crystal; symmetry; case; theory; near-Fermi-level density of states (DOS, window half-width ≈ 0.4 eV) [states/eV per atom]
Ag5CuSn2; Fmm2; neutral Cu vacancy defect, 32-atom cell; PBEsol; 0.288
T′-phase La2CuO4; -; Ta on the La site, 1 in 10; HSE06; 0.071
MgSc2Al9; P4/mmm; neutral Mg-on-Sc antisite, 48-atom cell; vdW-DF-cx; 0.375
Zr3Rh2PdAl3; P-62m; -; WC; 0.517